Calculated properties

Ti4N3 in R-3m, (10-17) surface
functional: r²SCAN
H adsorption energy (r2SCAN): -1.44 eV

TaCoB(102) surface in Pmmn, no. 59
functional: r²SCAN
H adsorption energy (r2SCAN): -1.03 eV